When Ba4Mg2Cd2SbAs3F4 (Cmm2) is calculated with r2SCAN, the energy of formation is -2.2 eV per atom.